[r2SCAN+rVV10] Mg15InCu4Ga4 (space group C2): density of states within about 0.4 eV of the Fermi level = 0.351 states/eV per atom
[LDA] (100) orthorhombic Ge1 S1 Se1 Sn1 surface (space group Pmmn), film thickness 6.0 Å (remark: doubtful: it includes the strain energy of another functional's geometry): surface energy = 0.77 J/m²
[GGA-PBEsol] cubic O1 Sc1 Y3 (space group Pm-3m), neutral native scandium interstitial (Sc_i), vs. pure elements, 35 atoms/cell: defect formation energy = 3.29 eV
[GGA-PBEsol] orthorhombic Hf3 Mg1 N1 (space group Cmcm) (remark: without LO-TO splitting): top optical phonon = 579 cm⁻¹
[r²SCAN] (11-20) trigonal Mo1 N2 Ta1 surface (space group P-3m1), film thickness 8.6 Å: density of states within about 0.2 eV of the Fermi level = 0.456 states/eV per atom
[PET-OMAD-S (machine-learned potential)] hexagonal Ge1 Ru1 Ta1 (space group P-6m2): energy of formation = -0.37 eV per atom
[HSE] BaSnO3 (space group I4/mcm), Cl substituting for O (site 2 of 2), 1 in 18: calculated widest gap near the Fermi level = 1.786 eV, calculated gap between filled and empty levels = 0.000 eV [expt.: undoped BaSnO3 (perovskite, Pm-3m): band gap = 3.1 eV]
[PBEsol+DMFT] 1T-NbSe2: largest lasting moment of a d shell in the paramagnet = 0.153 μB, largest instantaneous moment of a d shell = 1.707 μB, mass enhancement of the quasiparticles = 1.123
[mBEEF] tetragonal Nb6 Pd1 V1 (space group I4/mmm), substitutional tungsten impurity at the vanadium site (W_V), 1 of 4 replaced: density of states within about 0.4 eV of the Fermi level = 0.976 states/eV per atom
[r²SCAN] monoclinic In6 Ni1 Rh5 (space group P2/m): shortest distance between two atoms = 2.746 Å
[optB86b-vdW] (001) orthorhombic Bi2 Pd5 Sr1 surface (space group Immm), film thickness 5.7 Å: work function = 4.31 eV
[r2SCAN+rVV10] orthorhombic Cu1 O3 Si1 (space group Pmma), substitutional chromium impurity at the silicon site (CrSi), 1 of 8 replaced (remark: not the ground state): net spin moment of the cell = 10 μB
[HSE] hexagonal Nb1 S4 Se4 W3 (space group P-6m2), neutral tungsten-on-selenium antisite defect (WSe) (site 2 of 2), 36-atom supercell: density of states within about 0.4 eV of the Fermi level = 0.158 states/eV per atom
[GGA-PBEsol] (010) orthorhombic Pt1 Sb1 Se1 surface (space group Pmn21), film thickness 20.7 Å: surface energy = 1.32 J/m²
[GGA-PBEsol] (11-20) trigonal Ca1 Te3 Y2 surface (space group P-3m1), film thickness 6.5 Å: calculated band gap = 0.00 eV
[GGA-PBEsol] FePd3 (space group I4/mmm): longitudinal speed of sound in a polycrystal = 5.159 km/s, transverse speed of sound in a polycrystal = 2.558 km/s, elastic Debye temperature = 354.6 K